1. ordered Ga0.875Al0.125P in Pm, neutral Ga vacancy defect (site 1 of 5), supercell of 32 atoms: LDA (remark: doubtful: the moment doesn't fit the electron count, so bands are partly filled on this k-mesh) total magnetic moment per cell 1.316 μ_B, max. atomic spin moment ms 0.162 μ_B
2. SrHOI in Pnma, (010) facet, t_film = 6.3 Å: HSE06 CBM depth below vacuum 1.73 eV
3. Mg14NiSn in Amm2, neutral Mg vacancy (site 2 of 7), 32-atom cell: r2SCAN average outward displacement of the defect's nearest neighbors -0.027 Å, largest displacement of a host atom 0.102 Å
4. CdHg2Zn3Te6 in P31m: Stillinger-Weber (force field) speed of sound (shear waves, polycrystal) 1.659 km s⁻¹, elastic Debye temperature θD 176.5 K
5. BaLaTe2 in R-3m, (10-10) facet, t_film = 8.0 Å: PBEsol E_vac − EF 3.05 eV
6. Sr3ScTi2O9 in P-3m1, Zr at the Sr position (site 2 of 2), 1 of 6 replaced: PBEsol (remark: doubtful: the result may have an error that comes from the set-up or the analysis) doped-site bond distance d_avg, averaged over the 12 nearest neighbours 2.735 Å
7. Ga2Ti2O7 in P21/c, neutral Ga-on-Ti antisite, 44-atom cell, from the pure elements: TM (remark: doubtful: it includes the strain energy of another functional's geometry) formation enthalpy 5.39 eV
8. MgCu2P2O8 in P1, As at the P position (site 2 of 2), 1 of 8 replaced: B3LYP computed ε(lowest unoccupied) − ε(highest occupied) 3.538 eV, total magnetic moment per cell 0.000 μ_B, max. atomic spin moment ms 0.774 μ_B